First-principles data

DFT (LDA) run on MoNbCo2Si4 [P-4m2] finished: density of states within about 0.2 eV of the Fermi energy = 0.867 states/eV per atom
PBEsol+SOC run on tetragonal Pt2MnTi [#123] finished: density of states within about 0.2 eV of the Fermi energy = 0.726 states/eV per atom, highest spin moment of any atom = 2.926 μ_B, largest orbital moment magnitude on any atom = 0.040 μ_B
DFT (LDA) run on cubic Cu6Ti2B [#225], lattice parameters set to Ti2Ir6B values finished: density of states within about 0.2 eV of the Fermi energy = 1.173 states/eV per atom, spin polarization near EF = 13.29 %, highest spin moment of any atom = 0.676 μ_B
r2SCAN+SOC run on Ta4SnC2As [P-6m2], +0.8% biaxial strain in the (0001) plane finished: density of states within about 0.2 eV of the Fermi energy = 0.332 states/eV per atom
DFT-PBEsol run on Y3Co2Zn [P4/mmm] finished: density of states within about 0.2 eV of the Fermi energy = 0.631 states/eV per atom, spin polarization near EF = 1.72 %, modulus of rigidity (Hill average) = 39.88 GPa, aggregate Young's modulus Y (VRH) = 103.1 GPa, elastic tensor component C12 = 47.28 GPa, elastic tensor component C13 = 54.59 GPa
TM run on BaPt3Cu2 [P6/mmm] finished: density of states within about 0.2 eV of the Fermi energy = 0.487 states/eV per atom
DFT (r2SCAN) run on tetragonal Ag4Cu5 [#87] finished: density of states within about 0.2 eV of the Fermi energy = 0.299 states/eV per atom
DFT (r2SCAN) run on CrFe2Ni5 [I4/mmm], -2% biaxial strain in the (001) plane (remark: doubtful: it relaxed to a cell whose proportions differ from the given one's by over 8%) finished: density of states within about 0.2 eV of the Fermi energy = 0.814 states/eV per atom, spin polarization near EF = -22.87 %, highest spin moment of any atom = 3.115 μ_B, strain energy per atom = 4.970 meV atom⁻¹, average in-plane stress (tensile positive) = -2.779 GPa
DFT-PBEsol run on tetragonal Co2RuTa [#139] finished: density of states within about 0.2 eV of the Fermi energy = 0.823 states/eV per atom, average vF = 2.996 10⁵ m/s
DFT (r2SCAN) run on rhombohedral GaLi2RhSc4 [#166] finished: density of states within about 0.2 eV of the Fermi energy = 0.697 states/eV per atom
LAK run on tetragonal InPtZrLi [#129] finished: density of states within about 0.2 eV of the Fermi energy = 0.152 states/eV per atom
DFT (r2SCAN) run on tetragonal SnBa5 [#123], lattice parameters set to Ba5Ga values (remark: doubtful) finished: density of states within about 0.2 eV of the Fermi energy = 1.429 states/eV per atom
DFT (LDA) run on monoclinic MoRe2Te6 [#12], lattice parameters set to Ta2MoTe6 values finished: density of states within about 0.2 eV of the Fermi energy = 0.875 states/eV per atom
r2SCAN+D3(BJ) run on monoclinic Sn2NbSe2S4 [#12], +1.5% biaxial (001) strain at constant perpendicular cell length finished: density of states within about 0.2 eV of the Fermi energy = 0.246 states/eV per atom, strain energy per atom = 3.289 meV atom⁻¹, average in-plane stress (tensile positive) = 1.408 GPa
DFT (r2SCAN) run on InZr2N MAX phase, applied [0001]–[1-100] shear of +2.25% finished: density of states within about 0.2 eV of the Fermi energy = 0.406 states/eV per atom, strain energy per atom = 2.558 meV atom⁻¹, shearing stress = 2.091 GPa
optPBE-vdW run on rhombohedral PtSe [#166] finished: density of states within about 0.2 eV of the Fermi energy = 0.572 states/eV per atom, average vF = 6.021 10⁵ m/s
SCAN run on cubic AlCr4Mo [#216], +1.5% [110] uniaxial strain, lateral dimensions fixed finished: density of states within about 0.2 eV of the Fermi energy = 0.549 states/eV per atom
hybrid DFT (HSE06) run on rhombohedral Sn6AuNi [#148] finished: density of states within about 0.2 eV of the Fermi energy = 0.295 states/eV per atom
r2SCAN+SOC run on austenite (elemental iron), -0.5% [110] uniaxial strain finished: density of states within about 0.2 eV of the Fermi energy = 0.801 states/eV per atom, highest spin moment of any atom = 2.849 μ_B, largest orbital moment magnitude on any atom = 0.040 μ_B [observed: unstrained Fe (γ (fcc), Fm-3m): ordered moment 0.7 μB (for Fe, approximate, metastable γ-Fe at low temperature)]
DFT (r2SCAN) run on tetragonal Sb4GaAs5 [#82], lattice parameters set to In4GaAs5 values finished: density of states within about 0.2 eV of the Fermi energy = 0.472 states/eV per atom
DFT (r2SCAN) run on Zr4MoN4 [I4/m] finished: density of states within about 0.2 eV of the Fermi energy = 0.209 states/eV per atom
rev-vdW-DF2 run on trigonal Hf3S5Te [#156], +3.6% biaxial (0001) strain at constant perpendicular cell length finished: density of states within about 0.2 eV of the Fermi energy = 0.229 states/eV per atom, strain energy per atom = 24.00 meV atom⁻¹, average in-plane stress (tensile positive) = 4.491 GPa
AM05 run on fcc copper finished: density of states within about 0.2 eV of the Fermi energy = 0.299 states/eV per atom, average vF = 10.82 10⁵ m/s
OFR2 run on tetragonal SnPbFe2Mn4 [#115] (remark: not the ground state; doubtful: the cells may be in different spin or electronic states, so their differences needn't come from the stated change) finished: density of states within about 0.2 eV of the Fermi energy = 0.891 states/eV per atom, spin polarization near EF = -14.28 %, highest spin moment of any atom = 2.998 μ_B
DFT-PBEsol run on MoMnIr6 [P-6m2] (remark: not the ground state) finished: density of states within about 0.2 eV of the Fermi energy = 0.791 states/eV per atom, spin polarization near EF = 44.03 %, highest spin moment of any atom = 2.505 μ_B
DFT-PBEsol run on rhombohedral Rh3Zn3Ti2 [#166] finished: density of states within about 0.2 eV of the Fermi energy = 1.004 states/eV per atom
DFT-PBEsol run on orthorhombic B4N3Sb [#38] finished: density of states within about 0.2 eV of the Fermi energy = 0.153 states/eV per atom
HSE06+D3(BJ) run on cubic krypton(II) fluoride [#225], 4 GPa (remark: doubtful: a missing or small moment may come from starting with too little spin, or none) finished: density of states within about 0.2 eV of the Fermi energy = 1.995 states/eV per atom, average vF = 1.658 10⁵ m/s, enthalpy relative to the I4/mmm phase = 1240 meV atom⁻¹
TM run on trigonal Hg2PbTe3 [#164] finished: density of states within about 0.2 eV of the Fermi energy = 0.310 states/eV per atom
hybrid DFT (HSE06) run on trigonal Bi2Ag [#164], lattice parameters set to HgBi2 values (remark: doubtful: it relaxed to a cell whose proportions differ from the given one's by over 8%) finished: density of states within about 0.2 eV of the Fermi energy = 0.446 states/eV per atom, average vF = 8.212 10⁵ m/s
rMS-RPBEl run on Zn2Al3 [P-3m1] finished: density of states within about 0.2 eV of the Fermi energy = 0.396 states/eV per atom
r2SCAN+SOC run on Hf6CN2 [P-31m], -0.5% biaxial strain in the (10-10) plane finished: density of states within about 0.2 eV of the Fermi energy = 0.780 states/eV per atom, strain energy per atom = 1.010 meV atom⁻¹, average in-plane stress (tensile positive) = -2.063 GPa